Computed values

At the PBEsol level, a (001) slab of tetragonal ZrIr<sub>4</sub>Sn<sub>6</sub> [I-42m, tetragonal] (slab thickness = 14.4 Å) shows a density of states within about 0.2 eV of the Fermi energy of 0.481 states/eV per atom.